HSE06@PBE gives a (11-20) slab of LiBC [P6_3/mmc, #194] (d_slab = 8.2 Å) an electron affinity χ of 3.0 eV.
r2SCAN predicts that a (11-20) slab of CuHfNS [R-3m, #166] (d_slab = 9.0 Å) has a surface energy of 1.1 J m⁻².
HSE06 gives Au incorporated on the Zn sublattice (Au_Zn) in Zr5ZnSn3 [P6_3/mcm, #193] (1/4 substitution) a DOS within ~0.4 eV of E_F of 0.583 states/eV per atom.
PBEsol predicts that a (0 0 1) slab of Ag3In [Pmmn, #59] (d_slab = 15.3 Å) has a work function Φ of 4.3 eV.
HSE06 gives a (1 0 1) slab of Rh4Pt5Zn [P4/mmm, #123] (d_slab = 5.4 Å) a DOS within ~0.2 eV of E_F of 0.872 states/eV per atom.
HSEsol gives a (1 0 0) slab of ThAsS [P4/nmm, #129] (d_slab = 7.9 Å) (remark: doubtful: this k-mesh is coarse for a metal) an electron affinity χ of 3.9 eV.
r2SCAN+D3(BJ) predicts that a 2D form of SbAsTe3 [Pnma, #62] (2-layer) has a VBM depth below vacuum of 4.9 eV.
r2SCAN predicts that TaMoN [P4/nmm, #129] has a DOS within ~0.4 eV of E_F of 0.273 states/eV per atom.
r2SCAN predicts that Au incorporated on the Pd sublattice (Au_Pd) in Pd2B [Pnnm, #58] (1/16 substitution) has a DOS within ~0.4 eV of E_F of 0.249 states/eV per atom.
r2SCAN gives Ge substituting for Si in PuRu2Si2 [I4/mmm] (1 in 10) a DOS within ~0.4 eV of E_F of 0.818 states/eV per atom, a spin polarization around the Fermi energy of 37.05 %, a total spin magnetic moment of the cell of 26.11 Bohr magnetons and a maximum local spin moment of 5.019 Bohr magnetons.
DD-PBE0 gives neutral Mn on the Zn site (Mn_Zn) in ZnMn3O7 [R-3, #148] (simulation box of 44 atoms) (remark: not the ground state) a computed widest DOS gap near the Fermi level E_F of 2.110 eV, a computed gap between the highest occupied and lowest unoccupied levels of 2.110 eV, a total spin magnetic moment of the cell of 41 Bohr magnetons and a maximum local spin moment of 4.062 Bohr magnetons.
r2SCAN+SOC gives a (10-10) slab of Y3PTe2 [P-3m1, #164] (d_slab = 14.3 Å) a DOS within ~0.2 eV of E_F of 0.475 states/eV per atom.